[HSE06 (relaxed in HSE06)] substitutional fluorine impurity (F_O) in amorphous InGaZnO₄, at an O site with original bond lengths of 1.85 and 1.86 Å (Ga–O) and 2.11 Å (Zn–O) (remark: a learned potential made the glass; not checked against measurements; one site in one model): Fermi level, counted upwards from the conduction band minimum, at which the ion takes two electrons and parts into a neutral O vacancy and a distant ion (charge +1) = 0.46 eV